Calculated properties

Within r²SCAN, one impact of a neutral 15 eV Ar atom on reconstructed amorphous SiO2 with F (incident along the normal, aimed at a point 0.1 Å from the highest atom, which is F, on a line that passes 0.10 Å from F 0.8 Å above the top and 1.02 Å from Si 0.4 Å below the top, slab at 0 K) (remark: not checked against measurements; a longer run might end differently; one trajectory, not a mean; a learned potential made the glass) is found to have an irreversible energy change: relaxed slab with the Ar and all ejecta at rest, over the untouched slab and the free projectile of 3.82 eV.
The point defect Pt_{Mg} in MgO (N↑ − N↓ equivalent to 1 μB at q = -1 and 0 μB at q = -2) was studied in HISS (remark: one vibration describes it poorly; such values missed their lab check), where its Huang–Rhys factor S for relaxation in charge state -1 from the geometry of charge state -2 equals 130, its effective phonon energy at charge -1, -1/-2 configuration coordinate equals 16 meV, its Huang–Rhys factor S for relaxation in charge state -2 from the geometry of charge state -1 equals 99 and its effective phonon energy at charge -2, -1/-2 configuration coordinate equals 19 meV.
Within HISS, the H-decorated V_O near the interface of SiO2 on Si0.75Ge0.25(001) strained to match Si (at a depth of 1.8 Å in amorphous SiO2 from interface 1) (remark: one site in one model; its depth differs with its charge; not checked against measurements) is found to have a passivation reaction energy Er (products minus reactants) using H2 molecules as the reference, with the Fermi level halfway between the Si0.75Ge0.25 band edges of 0.46 eV.
Within ωB97X-D3(BJ), the gas-phase conversion of TiI4 to Ti(CH3S)I3 via protonolysis by CH3SH with release of HI is found to have a molar activation entropy from infinitely separated reactants along the singlet reaction path at 1 bar and 298 K of -146.3 J/(mol K) and a ZPVE term in the enthalpy barrier for the singlet channel with respect to infinitely separated reactants of -7.6 kJ mol⁻¹.
Within binary-encounter-Bethe (BEB) theory on G0W0 levels//ωB97X-D3(BJ), gaseous Si(nPr) (name: propylsilicon) (remark: not checked against measurements) is found to have a total ionization cross section at an incident electron energy of 8 eV of 0.223 Å², a total ionization cross section at an incident electron energy of 10 eV of 0.824 Å², a total ionization cross section at an incident electron energy of 12 eV of 1.60 Å², a total ionization cross section at an incident electron energy of 15 eV of 3.18 Å², a total ionization cross section at an incident electron energy of 20 eV of 6.24 Å² and a total ionization cross section at an incident electron energy of 30 eV of 10.3 Å².
acetylacetone (enol) adsorbed on AlN(10-10), with one OH on each top Al and one H on each top N (coverage 1.08 × 10¹⁴ cm⁻², molecular state) was studied in r²SCAN+rVV10 (remark: the surface is metastable, as it has a lower form), where its net Bader charge of the adsorbate equals 0.01 e and its vacuum level shift upon adsorption equals -0.74 eV.
the overall reaction Ni(PF3)4(g) + 2 SiH2Cl2(g) = NiSi2(s) + 4 PF3(g) + 4 HCl(g) was studied in r²SCAN+rVV10//rev-vdW-DF2 (remark: this method missed its lab check, putting depositions too far uphill), where its free energy change of the reaction at 300 °C, 1 bar of each gas equals 0.11 eV and its free energy change of the reaction at 400 °C, 1 bar of each gas equals -0.59 eV.
The reaction O-TiI3* + H2O → O-TiI2(OH)* + HI (co-reactant's ligand exchange; following O-H* + TiI4 → O-TiI3* + HI; the grafted Ti is bonded to one O and one OH of the surface) on OH-terminated anatase TiO2(001) with 4.7 terminal OH groups per nm² (periodic surface cell, 1.28 nm²) was studied in rev-vdW-DF2//r²SCAN+rVV10 (remark: r2SCAN+rVV10 missed its lab check on barriers; a higher saddle may lie on the way; the barrier may be largely the molecule's release from another site; the saddle covers only part of the step), where its surface reaction barrier from the adsorbed reactant, E_act equals 0.87 eV, its ETS − E(separated reactants) equals 0.04 eV, its reverse reaction barrier measured from an intermediate equals 0.53 eV and its energetic span of the reaction path, desorption included (largest rise from any state to a later one) equals 0.87 eV.
An O atom (bonded to 3 Ga; 2.63 Å from the defect) at interstitial H (charge -1; as H on metal; nearest metals Ga at 1.5 Å, Zn at 2.1 Å, Ga at 2.7 Å, Zn at 2.9 Å and Ga at 3.1 Å) in amorphous GaZnO_x (Ga/Zn = 1/1) was studied in r²SCAN (remark: such values missed their lab check; a learned potential made the glass; usually not the lowest form at this charge), where its ¹⁷O quadrupole coupling constant (C_Q) equals 5.02 MHz and its quadrupole asymmetry parameter η equals 0.53.
Within rev-vdW-DF2, the surface reaction NiCl2* + Al* → AlCl* + NiCl* on the Al-terminated NiAl(100) surface (remark: the saddle is only one stage's, and another may be higher; DFT didn't follow the whole path) is found to have a d(Ni–Cl) at the transition state for the bond being cleaved of 2.32 Å, a length of the forming Cl-Al bond in the transition state of 3.01 Å, a magnitude of the TS imaginary frequency with the slab atoms held fixed of 46 cm^-1, a net charge on the adsorbate at the saddle point (Bader partitioning) of -2.30 e and a zero-point energy correction to the forward activation energy of -0.02 eV.
An ordered monolayer of the carboxylic acid C8H8O2 (R-COOH → RCOO* + H*, R = benzyl, H* on a surface anion) on clean wurtzite ZnO(10-10) slab (3.98 × 10¹⁴ molecules/cm², 2 per cell) was studied in optB88-vdW on rev-vdW-DF2 geometries (remark: this kind of calculation missed its lab check; such changes were mostly too negative), where its coating-induced vacuum level shift without band bending equals -0.43 eV.
C on P's site in Ga3AlP4 in P-43m (an ordered alloy) was studied in r²SCAN with HSE06 band edges + a hydrogenic model with r²SCAN's band mass (remark: this method missed its lab check), where its (-/0) level relative to the valence band maximum equals 0.08 eV and its (-/0) level's depth below the conduction band minimum equals 2.21 eV.